DFT results

crystal, experimental value, method, density [g/cm³], formation energy ΔE_cp relative to the most competing phases [meV atom⁻¹], E_coh [eV atom⁻¹]
indium(III) antimonide-I, "density 5.74 g/cm³ (zincblende, solid at the melting point), cohesive energy 523 kJ/mol (298 K, enthalpy of atomization at 25 C)", r²SCAN+rVV10, 5.67, -183, 2.92